First-principles data

With ωB97M-V/C-PCM//B3LYP-D4, we obtain for Ge–Ge bond scission by OH⁻ in water for the germanium model cluster Ge(GeH3)2F–GeH3 (extra explicit waters: 3, etchant: 1 M, mechanism: associative) (remark: this method missed its lab check) a ΔG(separated reactants → reactant complex) at 25 °C of 18.0 kJ/mol, a Gibbs free energy at 25 °C of adduct intermediate Int1 referenced to the infinitely separated reactants of -13.3 kJ/mol, a free energy of intermediate 2, with the bond cleaved and a new group on the centre, relative to the isolated reactants at 25 °C of 48.6 kJ/mol, a G(TS3, H transfer) − G(isolated reactants) at 25 °C of 72.6 kJ/mol and a G(product complex) − G(separated reactants) at 25 °C of 9.0 kJ/mol.
With RPBE on r2SCAN geometries, we obtain for the Os_C defect in HfC [Fm-3m] (chemical potentials bounded by the elemental phases or spontaneous vacancy formation, competing compounds not considered) (remark: not checked against measurements) a dissolution energy of Os from bulk Os (Hf-rich) of 6.44 eV and a dissolution energy of Os from bulk Os (C-rich) of 7.56 eV.
With transition-state theory on RPBE with r2SCAN+rVV10's prefactor, we obtain for a single Co adatom on Mo(110) with Pt in a quarter of its top layer (remark: not checked against measurements; functionals disagree on its spin; the added element's arrangement is assumed) an adatom hop rate per path along the easy diffusion direction at 25 °C of 12 s⁻¹, an adatom hop rate per path along the easy diffusion direction at 100 °C of 2700 s⁻¹, an adatom hop rate per path along the easy diffusion direction at 250 °C of 1.3e+06 s⁻¹ and an adatom hop rate per path along the easy diffusion direction at 400 °C of 3.9e+07 s⁻¹.
Calculations on a Ga atom (bonded to 4 O; 3.49 Å from the defect) at an O vacancy with one H 2.3 Å away (charge -1; as H on metal; the missing O was bonded to 2 In and 1 Zn; the metals nearest to the vacant site are In at 1.6 Å, In at 1.8 Å, Zn at 2.3 Å, Zn at 2.8 Å and Zn at 3.3 Å) in amorphous InGaZnO_x (In/Ga/Zn molar ratio 2/1/2) with HSE06 on r2SCAN geometries (remark: such values missed their lab check; a learned potential made the glass; metals trap two of the electrons, and in HSE06 such forms are almost never as stable as charge +1) yield a NQCC C_Q for Ga-71 of 17.6 MHz.
Calculations on Bi on La's site in hexagonal La2O3 [P-3m1] (net spin 1 μB at charge -1 and 0 μB at charge -2) with HISS (remark: one charge is never the lowest (negative U); the same atoms are lower as another defect; the host also self-traps holes; such values missed their lab check) yield an emission FWHM at 0 K for hole capture in charge state -2 of 0.44 eV.
With DFT (r2SCAN), we obtain for C_O-La_Hf in monoclinic HfO2 (charge +3, at a 3-fold site of O, C1 symmetry, local vibrational mode: the highest of 3, mainly a stretch of O-C) (remark: its lab check passed, but had no case like this) a change in harmonic wavenumber when the defect's carbon-12 atom is replaced by carbon-13 of -31.1 cm^-1 and a harmonic wavenumber shift Δν for ¹⁸O-for-¹⁶O substitution at one oxygen atom 1.30 Å from the defect's carbon of -24.8 cm^-1.
Calculations on an ordered monolayer of the thiol C11H22S (R-SH → RS* + ½ H2, R = undec-10-enyl) on adsorbate-free Au(111) surface (areal density 3.92 nm⁻², 2-molecule supercell) with BEEF-vdW on rev-vdW-DF2 geometries (remark: not checked against measurements; without the metal adatoms that real thiolates bind; without the herringbone reconstruction) yield a grafting energy per molecule from the vapour onto the ungrafted surface (favourable when negative) of -0.70 eV.
Calculations on acetylacetone (enol) adsorbed on hydroxylated α-Al2O3(1-102), with 4.1 terminal OH and 4.1 bridging OH per nm² (coverage 0.82 per nm², reacted: split into C5H7O2 (on Al) and H (on O), 1 O-H bond opened) with ωB97M-V//r2SCAN+rVV10 (remark: not checked against measurements; other products may be lower) yield a ΔE_ads, reactive, from the gas phase (exothermic < 0) of -1.93 eV.
Calculations on Si on S's site in 1T-HfS2 [P-3m1] (in the growth that favours it most, with chemical potentials relative to the elements of -0.34 eV for Si and -1.85 eV for S) with r2SCAN+rVV10 with HSE06 band edges (remark: not converged with the cell's size; not checked against measurements) yield a formation energy at the VBM for charge state +3 of -0.56 eV.
With r2SCAN molecular dynamics, we obtain for a recoiling Sb atom in Sb2Te3 (tetradymite structure, bonded to 6 Te, 140-atom cell at 0 K, at r2SCAN+rVV10's lattice, kicked along [-0.38 -0.62 1 0.15], 31° from pointing at a bonded neighbour, on a line that passes 1.5 Å from the Te atom 2.6 Å ahead) (remark: not checked against measurements) a stored energy E_stored of the relaxed displacement damage from a primary knock-on atom of 7.57 eV of 1.10 eV and a stored energy E_stored of the relaxed displacement damage from a primary knock-on atom of 8.29 eV of 1.11 eV.
Calculations on an orthorhombic (Pca2_1) Hf0.5Zr0.5O2(001) ferroelectric capacitor with Ti-terminated TiN(111) electrodes at zero bias (8 cation planes thick, ordered alloy, rock-salt TiN strained to fit the film, abrupt single-domain model, polarization counted from cubic fluorite, with Sc in place of all the outermost cations and 1/2 O removed for each outermost cation at its top interface, polarized away from the top interface) with PBEsol on r2SCAN+rVV10 geometries (remark: not checked against measurements; the film became distorted at an interface) yield an electric field in the film perpendicular to the interfaces (positive in the polarisation direction) of -8.5 MV/cm.
Calculations on the Ir(acac)3 adsorbate on the (211) face of Ir bearing an adlayer of 5.5 hydrogen atoms per square nanometer (1.82 nm² cell, acac: acetylacetonate) with rev-vdW-DF2 yield a shortest C-Ir distance (adsorbate C, surface Ir) of 2.15 Å, a shortest O-Ir distance (adsorbate O, surface Ir) of 2.08 Å, a d_max(C-C) within the adsorbate of 1.50 Å, a longest Ir-O bond length in the adsorbate of 2.04 Å and a longest C-O bond length in the adsorbate of 1.41 Å.
With DFT (r2SCAN), we obtain for an O atom (bonded to 3 In; to 4 In without the defect; 3.19 Å from the defect) at interstitial H (charge -1; as H on metal; nearest metals In at 1.8 Å, In at 1.9 Å, Zn at 3.0 Å, In at 3.2 Å and Ga at 3.2 Å) in amorphous In-Ga-Zn oxide (In:Ga:Zn = 3:2:1) (remark: such values missed their lab check; a learned potential made the glass; usually not the lowest form at this charge; includes a lasting rearrangement of the glass) a nuclear quadrupole coupling constant C_Q of ¹⁷O of 4.02 MHz and a quadrupolar asymmetry parameter η_Q of 0.30.
With DFT (r2SCAN), we obtain for an O atom (bonded to 1 In, 1 Ga and 1 Zn; 3.06 Å from the defect) at an O vacancy with one H 2.1 Å away (charge -1; as H on metal; the missing O was bonded to 3 In; the metals nearest to the vacant site are In at 1.8 Å, In at 2.1 Å, In at 2.5 Å, In at 3.7 Å and In at 3.7 Å) in amorphous InGaZnO_x (In/Ga/Zn molar ratio 3/1/2) (remark: such values missed their lab check; a learned potential made the glass; the structure isn't a minimum in HSE06; it may ionize in a larger cell; metals trap two of the electrons, and in HSE06 such forms are almost never as stable as charge +1) a nuclear quadrupole coupling constant C_Q of ¹⁷O of -4.48 MHz and a quadrupolar asymmetry parameter η_Q of 0.79.
With DFT-PBEsol, we obtain for the band of the W-O stretch of O bonded to Mo and three W (mixed with the Mo-O stretch of O bonded to Mo and three W; the 2nd highest in wavenumber of 3 such; 2 modes per cell) at the reacting site after the step MoO2Cl* → MoO2* + Cl* (earlier: MoO2Cl2 dissociates at its bond to Cl) on bare tungsten (110) substrate (1.1 nm² per periodic cell) (remark: not checked against measurements; other bonds also changed, which the equation doesn't show; the product may have lower forms) an infrared intensity I_⊥ (per cell, field perpendicular to the surface plane) of 0.7 km/mol.
Calculations on the reaction Al(CH3)3* → Al(CH3)2* + CH3* on Al-terminated RuAl(100) precovered with 14.9 F per nm² (1.07 nm² cell) with optB88-vdW//rev-vdW-DF2 (remark: the same calculation in rev-vdW-DF2 missed its lab check on clean surfaces' barriers; the surface itself rearranges; it binds differently on the clean surface) yield a change in transition-state energy from the clean surface, with both energies relative to the gas of 0.10 eV.